Relaxed structures from a DFT study of interstitial Hf at the 30° Shockley partial in Si (Fd-3m)

They can include metastable forms and reference structures, such as a clean host or a free molecule. Learned potentials proposed many of the starting structures, and made any amorphous part.

The defect in the dipole's cell (HfSi576, charge +1, net moment 1 μB), relaxed in r2SCAN:
577
Lattice="20.5541 -18.8822 0.9265 19.5229 18.8822 -0.7957 0 0 15.3992" pbc="T T T"
Si 11.992 9.029 -0.318
Si 16.497 5.89 -0.151
Si 25.38 6.68 -0.173
Si 25.36 9.026 -0.182
Si 14.231 9.813 -0.205
Si 27.571 9.815 -0.25
Si 14.256 12.182 -0.187
Si 16.547 3.534 -0.082
Si 23.229 3.534 -0.06
Si 23.172 5.886 -0.118
Si 18.721 6.67 -0.121
Si 18.704 9.026 -0.14
Si 20.927 9.809 -0.134
Si 20.937 12.165 -0.109
Si 16.499 12.955 -0.122
Si 23.156 12.951 -0.133
Si 16.557 15.314 -0.051
Si 23.193 15.307 -0.07
Si 21.02 2.742 -0.038
Si 18.8 16.107 -0.026
Si 12.377 -0.411 0.141
Si 18.916 -0.397 0.089
Si 14.548 0.389 0.07
Si 21.123 0.388 0.072
Si 12.421 -2.779 0.265
Si 25.753 -2.749 0.252
Si 28.092 -6.665 0.401
Si 10.288 -6.034 0.435
Si 10.283 -3.726 0.435
Si 30.338 -3.456 0.433
Si 30.33 -5.847 0.5
Si 8.05 -6.731 0.563
Si 5.876 -2.769 0.67
Si 32.63 -2.776 0.775
Si 5.954 -0.389 0.844
Si 3.79 0.411 0.932
Si 33.027 -0.452 1.063
Si 39.543 -0.407 1.063
Si 37.346 0.396 1.112
Si 4.066 2.764 1.156
Si 6.334 3.53 1.239
Si 6.377 5.894 1.316
Si 33.147 3.597 1.389
Si 33.142 5.94 1.454
Si 8.626 6.647 1.517
Si 31.024 0.482 1.626
Si 30.955 2.82 1.579
Si 28.71 6.694 1.631
Si 10.874 9.84 1.58
Si 9.185 -0.623 1.714
Si 10.949 2.694 1.679
Si 13.135 5.88 1.68
Si 26.503 5.908 1.743
Si 15.355 9.033 1.734
Si 28.698 9.044 1.652
Si 28.875 -0.432 1.836
Si 13.172 3.517 1.762
Si 26.558 3.561 1.779
Si 19.84 5.882 1.812
Si 15.364 6.67 1.758
Si 22.056 6.667 1.804
Si 22.035 9.019 1.787
Si 17.587 9.811 1.78
Si 24.251 9.801 1.752
Si 24.253 12.15 1.774
Si 17.605 12.17 1.805
Si 19.835 12.954 1.823
Si 24.49 0.396 1.946
Si 17.677 2.744 1.865
Si 24.36 2.75 1.868
Si 19.894 3.528 1.872
Si 19.886 15.311 1.891
Si 22.112 16.107 1.877
Si 15.594 -0.401 2.042
Si 22.279 -0.402 1.991
Si 11.245 0.368 2.036
Si 17.799 0.392 2.006
Si 17.967 -16.117 2.084
Si 20.193 -15.32 2.07
Si 20.241 -12.963 2.145
Si 20.179 -3.536 2.115
Si 15.725 -2.754 2.128
Si 22.399 -2.755 2.122
Si 15.83 -12.16 2.192
Si 22.471 -12.18 2.163
Si 15.823 -9.81 2.223
Si 22.487 -9.82 2.194
Si 18.04 -9.026 2.189
Si 24.72 -9.043 2.243
Si 18.016 -6.673 2.178
Si 24.709 -6.681 2.221
Si 13.571 -5.906 2.241
Si 20.234 -5.891 2.17
Si 13.526 -3.553 2.191
Si 26.902 -3.536 2.213
Si 11.391 -9.064 2.347
Si 26.943 -5.9 2.3
Si 9.169 -2.883 2.325
Si 29.136 -2.738 2.301
Si 29.2 -9.853 2.403
Si 11.376 -6.725 2.37
Si 31.447 -6.659 2.467
Si 6.94 -5.953 2.5
Si 6.96 -3.615 2.543
Si 33.693 -5.898 2.658
Si 33.735 -3.529 2.731
Si 7.256 0.367 2.693
Si 36.002 -2.764 2.805
Si 2.722 -0.407 2.849
Si 0.534 0.399 2.896
Si 36.229 -0.402 3.029
Si 34.04 0.422 3.051
Si 7.478 2.707 3.147
Si 34.189 2.782 3.29
Si 32.066 6.712 3.414
Si 9.748 3.433 3.535
Si 9.752 5.824 3.476
Si 11.992 9.029 3.532
Si 29.837 3.678 3.569
Si 29.834 6.012 3.575
Si 11.987 6.649 3.577
Si 14.228 9.818 3.646
Si 27.578 9.817 3.587
Si 14.317 2.736 3.728
Si 27.632 2.778 3.714
Si 16.492 5.885 3.699
Si 23.178 5.885 3.726
Si 18.718 6.667 3.728
Si 25.389 6.674 3.677
Si 18.704 9.024 3.707
Si 25.367 9.025 3.667
Si 20.928 9.809 3.714
Si 14.249 12.188 3.667
Si 20.944 12.166 3.737
Si 16.492 12.958 3.729
Si 23.166 12.952 3.713
Si 27.678 0.368 3.824
Si 21.024 2.742 3.805
Si 16.542 3.527 3.768
Si 23.232 3.531 3.783
Si 16.543 15.318 3.802
Si 23.215 15.31 3.773
Si 18.785 16.107 3.827
Si 18.951 -0.398 3.921
Si 25.508 -0.445 3.93
Si 14.438 0.386 3.949
Si 21.155 0.389 3.903
Hf 30.085 1.128 3.887
Si 21.279 -16.116 3.987
Si 16.884 -15.312 4.034
Si 23.52 -15.322 4.015
Si 19.055 -2.751 4.029
Si 12.226 -0.429 4.045
Si 16.917 -12.956 4.105
Si 23.576 -12.963 4.091
Si 19.138 -12.172 4.079
Si 19.146 -9.815 4.111
Si 21.371 -9.034 4.116
Si 21.35 -6.678 4.104
Si 16.903 -5.894 4.104
Si 23.579 -5.904 4.134
Si 16.847 -3.541 4.052
Si 23.524 -3.547 4.071
Si 12.415 -2.774 4.121
Si 25.761 -2.785 4.12
Si 25.818 -12.19 4.159
Si 12.511 -9.834 4.241
Si 25.842 -9.823 4.182
Si 14.718 -9.032 4.161
Si 14.693 -6.682 4.154
Si 28.081 -9.045 4.301
Si 28.086 -6.666 4.257
Si 10.245 -5.913 4.291
Si 10.225 -3.553 4.297
Si 30.326 -3.462 4.303
Si 8.045 -6.72 4.406
Si 30.32 -5.85 4.357
Si 5.918 -2.791 4.509
Si 32.578 -2.696 4.632
Si 6.133 -0.429 4.63
Si 3.925 0.392 4.736
Si 39.492 -0.408 4.93
Si 32.73 -0.321 4.871
Si 37.3 0.401 4.986
Si 4.085 2.755 4.995
Si 6.347 3.519 5.073
Si 6.386 5.887 5.157
Si 33.171 3.639 5.27
Si 33.148 5.973 5.337
Si 8.631 6.645 5.363
Si 10.875 9.84 5.429
Si 10.923 2.68 5.543
Si 13.126 5.869 5.532
Si 28.69 6.717 5.52
Si 28.689 9.059 5.497
Si 13.158 3.501 5.615
Si 26.496 5.89 5.596
Si 15.359 6.662 5.606
Si 22.058 6.665 5.65
Si 15.353 9.026 5.579
Si 22.036 9.017 5.634
Si 17.587 9.807 5.627
Si 24.251 9.798 5.6
Si 24.249 12.147 5.625
Si 17.609 12.167 5.648
Si 17.682 2.745 5.709
Si 24.337 2.746 5.718
Si 30.996 2.924 5.67
Si 19.898 3.528 5.718
Si 26.538 3.534 5.663
Si 19.842 5.882 5.658
Si 19.839 12.953 5.668
Si 19.893 15.311 5.731
Si 22.121 16.108 5.715
Si 15.63 -0.401 5.846
Si 17.825 0.392 5.825
Si 17.956 -16.116 5.943
Si 20.184 -15.318 5.924
Si 22.244 -0.408 5.853
Si 28.995 -0.394 5.939
Si 24.442 0.395 5.853
Si 20.236 -12.961 5.997
Si 22.466 -12.174 6.016
Si 22.486 -9.815 6.046
Si 18.042 -9.023 6.042
Si 18.014 -6.671 6.033
Si 20.231 -5.892 6.023
Si 13.533 -3.556 6.039
Si 20.173 -3.538 5.967
Si 15.73 -2.755 5.969
Si 22.391 -2.759 5.977
Si 11.091 0.348 5.985
Si 15.838 -12.148 6.051
Si 15.826 -9.801 6.08
Si 24.721 -9.037 6.096
Si 24.714 -6.673 6.077
Si 13.576 -5.909 6.083
Si 26.925 -3.518 6.091
Si 11.39 -9.069 6.172
Si 11.379 -6.731 6.169
Si 26.951 -5.887 6.158
Si 29.178 -2.733 6.197
Si 29.202 -9.855 6.252
Si 31.444 -6.659 6.32
Si 9.144 -2.874 6.302
Si 31.075 0.646 6.319
Si 6.935 -5.957 6.353
Si 6.944 -3.62 6.42
Si 33.682 -5.874 6.5
Si 33.713 -3.495 6.57
Si 2.775 -0.405 6.643
Si 7.096 0.395 6.642
Si 35.986 -2.756 6.654
Si 0.579 0.398 6.7
Si 36.142 -0.391 6.878
Si 33.906 0.411 6.938
Si 9.144 -0.621 6.957
Si 7.451 2.724 7.016
Si 34.171 2.769 7.17
Si 9.747 5.829 7.33
Si 32.026 6.735 7.285
Si 9.734 3.441 7.39
Si 29.799 6.005 7.445
Si 11.985 6.648 7.428
Si 11.993 9.028 7.38
Si 27.566 9.821 7.435
Si 29.778 3.679 7.511
Si 16.498 5.888 7.545
Si 25.379 6.669 7.529
Si 25.361 9.019 7.514
Si 14.23 9.818 7.487
Si 14.253 12.189 7.499
Si 14.33 2.735 7.573
Si 27.632 2.768 7.595
Si 16.549 3.532 7.614
Si 23.221 3.53 7.639
Si 23.169 5.883 7.577
Si 18.723 6.668 7.575
Si 18.706 9.024 7.555
Si 20.929 9.807 7.562
Si 20.939 12.163 7.586
Si 23.158 12.95 7.562
Si 16.498 12.957 7.571
Si 16.555 15.316 7.636
Si 23.195 15.305 7.624
Si 27.734 0.413 7.73
Si 21.014 2.74 7.657
Si 18.798 16.107 7.667
Si 21.289 -16.117 7.828
Si 12.379 -0.411 7.838
Si 18.914 -0.398 7.78
Si 25.555 -0.407 7.785
Si 14.55 0.389 7.766
Si 21.119 0.387 7.764
Si 16.874 -15.323 7.895
Si 23.53 -15.325 7.854
Si 23.581 -12.966 7.934
Si 19.134 -12.176 7.933
Si 16.84 -3.536 7.904
Si 23.522 -3.545 7.922
Si 19.048 -2.751 7.881
Si 16.913 -12.964 7.962
Si 25.823 -12.197 8.003
Si 19.145 -9.818 7.962
Si 25.844 -9.828 8.03
Si 14.711 -9.026 8.015
Si 21.369 -9.036 7.968
Si 14.683 -6.677 8.008
Si 21.35 -6.679 7.954
Si 16.894 -5.889 7.956
Si 23.576 -5.901 7.985
Si 12.422 -2.779 7.963
Si 25.745 -2.755 7.97
Si 12.495 -9.805 8.099
Si 28.088 -6.67 8.112
Si 10.288 -6.036 8.133
Si 10.284 -3.727 8.132
Si 28.082 -9.049 8.151
Si 30.327 -5.863 8.22
Si 30.34 -3.481 8.181
Si 8.048 -6.728 8.25
Si 5.878 -2.772 8.364
Si 32.596 -2.703 8.51
Si 5.957 -0.391 8.536
Si 3.795 0.41 8.623
Si 39.543 -0.407 8.742
Si 37.347 0.398 8.783
Si 32.812 -0.35 8.919
Si 4.068 2.764 8.853
Si 6.335 3.528 8.937
Si 6.378 5.892 9.015
Si 33.111 3.61 9.124
Si 33.135 5.948 9.18
Si 8.627 6.644 9.217
Si 10.879 9.829 9.282
Si 9.185 -0.624 9.412
Si 10.951 2.693 9.378
Si 30.9 2.898 9.393
Si 13.137 5.878 9.378
Si 28.672 6.77 9.36
Si 15.357 9.031 9.424
Si 28.676 9.095 9.355
Si 24.251 9.801 9.448
Si 13.175 3.515 9.461
Si 26.525 3.554 9.516
Si 19.839 5.883 9.51
Si 26.491 5.908 9.453
Si 15.367 6.668 9.453
Si 22.055 6.666 9.502
Si 22.035 9.019 9.485
Si 17.589 9.809 9.476
Si 24.252 12.15 9.47
Si 17.609 12.168 9.497
Si 19.838 12.952 9.518
Si 17.676 2.745 9.563
Si 24.331 2.749 9.573
Si 19.892 3.528 9.571
Si 19.89 15.309 9.583
Si 22.116 16.106 9.572
Si 15.595 -0.399 9.74
Si 22.239 -0.404 9.698
Si 28.819 -0.383 9.676
Si 11.246 0.367 9.735
Si 17.799 0.393 9.703
Si 24.429 0.395 9.681
Si 17.972 -16.119 9.789
Si 20.196 -15.321 9.769
Si 20.242 -12.964 9.845
Si 20.172 -3.539 9.816
Si 15.725 -2.752 9.828
Si 22.387 -2.756 9.825
Si 15.823 -12.156 9.899
Si 22.471 -12.18 9.863
Si 15.822 -9.807 9.927
Si 22.486 -9.821 9.895
Si 18.038 -9.026 9.89
Si 24.718 -9.044 9.944
Si 18.013 -6.674 9.879
Si 24.706 -6.682 9.925
Si 13.571 -5.901 9.942
Si 20.23 -5.892 9.871
Si 13.527 -3.549 9.891
Si 26.897 -3.533 9.931
Si 26.937 -5.896 10.005
Si 9.169 -2.884 10.024
Si 29.121 -2.713 10.014
Si 30.883 0.623 9.951
Si 29.202 -9.857 10.103
Si 11.385 -9.054 10.054
Si 11.375 -6.718 10.072
Si 31.456 -6.674 10.171
Si 6.941 -5.955 10.196
Si 6.96 -3.616 10.24
Si 33.701 -5.903 10.346
Si 33.749 -3.537 10.41
Si 7.254 0.364 10.391
Si 36.018 -2.775 10.499
Si 2.73 -0.408 10.537
Si 0.545 0.4 10.577
Si 36.299 -0.421 10.707
Si 34.134 0.38 10.765
Si 7.478 2.704 10.846
Si 34.201 2.758 10.992
Si 32.027 6.721 11.123
Si 9.748 3.43 11.234
Si 9.753 5.821 11.176
Si 11.996 9.021 11.232
Si 29.789 3.726 11.287
Si 29.786 6.035 11.264
Si 11.989 6.642 11.278
Si 14.234 9.807 11.339
Si 27.568 9.839 11.3
Si 14.318 2.737 11.428
Si 27.652 2.77 11.429
Si 16.493 5.887 11.398
Si 23.171 5.889 11.43
Si 18.719 6.668 11.428
Si 25.378 6.685 11.381
Si 18.705 9.025 11.407
Si 25.361 9.034 11.368
Si 20.929 9.809 11.413
Si 14.261 12.173 11.352
Si 20.943 12.166 11.436
Si 16.501 12.948 11.425
Si 23.166 12.952 11.412
Si 21.015 2.744 11.509
Si 16.543 3.529 11.469
Si 23.219 3.537 11.49
Si 16.561 15.306 11.492
Si 23.214 15.31 11.472
Si 18.799 16.103 11.522
Si 18.938 -0.397 11.626
Si 25.515 -0.402 11.629
Si 14.441 0.387 11.649
Si 21.134 0.391 11.612
Si 27.687 0.401 11.565
Si 21.287 -16.117 11.683
Si 16.885 -15.314 11.732
Si 23.526 -15.322 11.712
Si 19.052 -2.75 11.73
Si 12.227 -0.426 11.745
Si 16.92 -12.958 11.804
Si 23.579 -12.963 11.79
Si 19.139 -12.172 11.778
Si 19.146 -9.816 11.81
Si 21.369 -9.035 11.816
Si 21.348 -6.679 11.804
Si 16.902 -5.892 11.804
Si 23.573 -5.901 11.834
Si 16.845 -3.54 11.753
Si 23.519 -3.545 11.771
Si 12.416 -2.772 11.822
Si 25.738 -2.749 11.815
Si 25.82 -12.189 11.858
Si 12.509 -9.83 11.944
Si 25.844 -9.822 11.882
Si 14.714 -9.026 11.862
Si 14.692 -6.678 11.854
Si 28.084 -9.044 11.999
Si 28.092 -6.665 11.954
Si 10.243 -5.908 11.993
Si 10.225 -3.548 11.998
Si 30.345 -3.457 11.993
Si 8.039 -6.704 12.113
Si 30.331 -5.846 12.05
Si 5.918 -2.795 12.21
Si 32.635 -2.741 12.331
Si 6.13 -0.432 12.331
Si 3.921 0.39 12.436
Si 30.934 0.618 12.42
Si 39.535 -0.412 12.621
Si 32.997 -0.408 12.652
Si 37.36 0.397 12.662
Si 4.085 2.754 12.695
Si 6.348 3.518 12.772
Si 33.139 3.613 12.941
Si 6.386 5.886 12.857
Si 33.145 5.951 13.017
Si 30.94 2.865 13.103
Si 8.632 6.642 13.062
Si 10.876 9.835 13.126
Si 10.922 2.68 13.244
Si 13.127 5.867 13.234
Si 28.685 6.742 13.213
Si 28.684 9.075 13.209
Si 13.158 3.5 13.317
Si 26.53 3.556 13.341
Si 26.493 5.908 13.298
Si 15.36 6.663 13.308
Si 15.354 9.027 13.28
Si 22.033 9.02 13.338
Si 17.588 9.806 13.329
Si 24.247 9.804 13.303
Si 24.246 12.151 13.328
Si 28.987 -0.357 13.404
Si 17.681 2.747 13.413
Si 24.336 2.748 13.419
Si 19.896 3.53 13.423
Si 19.841 5.884 13.362
Si 22.056 6.668 13.354
Si 17.61 12.166 13.352
Si 19.84 12.953 13.37
Si 19.895 15.31 13.434
Si 22.123 16.107 13.417
Si 17.823 0.395 13.533
Si 24.421 0.394 13.536
Si 17.974 -16.117 13.632
Si 20.196 -15.316 13.62
Si 15.628 -0.4 13.551
Si 22.231 -0.404 13.559
Si 20.242 -12.959 13.695
Si 15.83 -12.152 13.742
Si 22.47 -12.173 13.714
Si 22.488 -9.814 13.744
Si 18.04 -9.025 13.74
Si 18.013 -6.673 13.732
Si 20.229 -5.892 13.722
Si 13.533 -3.554 13.74
Si 20.17 -3.538 13.667
Si 15.73 -2.753 13.671
Si 22.385 -2.756 13.675
Si 11.09 0.349 13.686
Si 15.825 -9.804 13.775
Si 24.722 -9.035 13.794
Si 24.715 -6.673 13.772
Si 13.576 -5.906 13.783
Si 26.949 -5.882 13.848
Si 26.917 -3.515 13.767
Si 29.153 -2.691 13.839
Si 29.203 -9.857 13.949
Si 11.387 -9.062 13.872
Si 11.379 -6.726 13.871
Si 31.45 -6.665 14.011
Si 9.143 -2.872 14.004
Si 6.933 -5.955 14.064
Si 6.942 -3.619 14.127
Si 33.702 -5.92 14.195
Si 33.755 -3.56 14.255
Si 36.014 -2.777 14.349
Si 7.092 0.394 14.344
Si 2.776 -0.405 14.351
Si 0.581 0.398 14.412
Si 36.252 -0.416 14.563
Si 34.082 0.414 14.581
Si 9.142 -0.62 14.658
Si 7.449 2.724 14.717
Si 34.2 2.772 14.825
Si 9.746 5.829 15.03
Si 32.031 6.724 14.96
Si 9.733 3.441 15.091
Si 29.834 3.584 15.086
Si 29.827 5.933 15.086
Si 11.984 6.649 15.128
Si 27.807 0.427 15.313
Si 14.329 2.736 15.275
Si 27.656 2.775 15.253
Si 25.61 -0.399 15.426
Si 21.291 -16.116 15.529
Si 16.889 -15.314 15.577
Si 23.531 -15.325 15.554
Si 16.92 -12.958 15.65
Si 23.582 -12.965 15.634
Si 19.14 -12.171 15.629
Si 16.84 -3.536 15.605
Si 23.528 -3.539 15.614
Si 19.049 -2.75 15.582
Si 25.825 -12.195 15.702
Si 19.148 -9.815 15.66
Si 25.846 -9.826 15.728
Si 14.71 -9.03 15.71
Si 21.372 -9.032 15.666
Si 14.683 -6.68 15.706
Si 21.354 -6.676 15.652
Si 16.894 -5.89 15.656
Si 23.58 -5.896 15.68
Si 12.496 -9.813 15.79
Si 28.085 -9.045 15.846
